Calculated properties

We ran SG4 on the (110) facet of tetragonal Zr<sub>5</sub>Zn [P4/mmm, No. 123] (8.9 Å film) and found that its density of states within about 0.2 eV of the Fermi level is 1.531 states/eV per atom.
When a 2D sheet of monoclinic ordered PtSe<sub>1.5</sub>Te<sub>0.5</sub> [P2/m, No. 10] (1 layer) is calculated with r²SCAN+rVV10, the mean distance to the nearest neighbour is 2.534 Å, the height between the outermost atoms is 8.539 Å, the lattice constant a is 3.771 Å and the lattice constant b is 6.523 Å.
We ran DFT-PBEsol on a (111)-cut slab of CmPd<sub>3</sub> (about 7 Å thick, with Pb for the outermost Cm) and found that its net moment is 0.58 μB/atom.
When monoclinic Au<sub>8</sub>Ga<sub>2</sub>Sb [C2/m, No. 12] is calculated with DFT-r2SCAN, the density of states within about 0.4 eV of the Fermi level is 0.281 states/eV per atom.
When the (010) facet of monoclinic NbCrTe<sub>5</sub> [P2<sub>1</sub>/m, No. 11] (9.6 Å film) is calculated with DFT-r2SCAN, the net moment is 0.37 μB/atom.
We ran HSEsol on monoclinic TiIrAu [C2/m, No. 12] and found that its density of states within about 0.4 eV of the Fermi level is 0.398 states/eV per atom.
We ran DFT-r2SCAN on neutral Ar<sub>i</sub> in hexagonal SrPt<sub>5</sub> [P6/mmm, No. 191] (36-atom cell) and found that its largest shift of a host atom is 0.501 Å.
We ran DFT-HSE06 on tetragonal Mn<sub>2</sub>Pd<sub>5</sub>Cu [I4/mmm, No. 139] and found that its density of states within about 0.4 eV of the Fermi level is 0.387 states/eV per atom, its spin polarisation near the Fermi level is -19.48 % and its largest spin moment on one atom is 4.476 μB.